Calculations on a thin (100)-oriented layer of Ba2As (~10 Å thick, outermost Ba replaced by Sr) with DFT-PBEsol yield a workfunction of 2.11 eV.
With r2SCAN+D3(BJ)-ATM, we obtain for the MgPd3Au3 (10-11) surface in P63/m, No. 176 (7.6 Å thick film) a workfunction of 4.51 eV.
With HISS, we obtain for the Y6SbTe3S2 (010) surface in C2/m, No. 12 (12.3 Å thick film) a workfunction of 2.82 eV.
Calculations on the Ti2NiAl3 (10-10) surface in P63/mmc, No. 194 (8.8 Å thick film) with DFT (r2SCAN) (remark: doubtful) yield a workfunction of 4.07 eV.
Calculations on the MoAl4 (100) surface in I4/m, No. 87 (16.4 Å thick film) with DFT (LDA) yield a workfunction of 4.70 eV.
Calculations on the LaRuFeP2 (100) surface in I-4m2, No. 119 (5.9 Å thick film) with hybrid DFT (HSE06) yield a workfunction of 4.24 eV.
Calculations on the (11-20) surface plane of TiGe2 (titanium digermanide) in P6222, No. 180 (10.6 Å thick film) with GAM yield a workfunction of 3.81 eV.
With DFT-PBEsol, we obtain for the V8Ru (101) surface in I4/mmm, No. 139 (8.4 Å thick film) a workfunction of 3.94 eV.
Calculations on the In3Se (10-10) surface in R-3m, No. 166 (5.7 Å thick film) with r2SCAN+D3(BJ) (remark: doubtful) yield a workfunction of 3.93 eV.
Calculations on the (010) surface of Au3GeSb in P-1 (18.7 Å film) with DFT-PBEsol yield a workfunction of 4.65 eV.
With DFT (r2SCAN), we obtain for the (10-10) surface of IrAl6Si2 in P-62m (17.3 Å film) a workfunction of 3.78 eV.
With DFT-PBEsol, we obtain for a thin (100)-oriented layer of MoB (molybdenum monoboride) (thickness ≈ 8 Å) a workfunction of 4.44 eV.
With DFT (r2SCAN), we obtain for the UHg2 (11-20) surface in P6/mmm, No. 191 (12.7 Å thick film) a workfunction of 4.11 eV.
With DFT (r2SCAN), we obtain for a (110) film of TaNbSi (about 9 Å thick ({112} on the underlying tetragonal axes), with W for the outermost Ta) a workfunction of 4.07 eV.
With hybrid DFT (HSE06), we obtain for the (101) surface of Ag5Se4 in I4/m (11.8 Å film) (remark: doubtful: the cells may differ in a second way, such as a distortion that only some of them made, so their differences needn't come from the stated change) a workfunction of 5.54 eV.
With WC, we obtain for the YScPd2Ga2 (11-20) surface in P-3m1, No. 164 (8.8 Å thick film) a workfunction of 3.81 eV.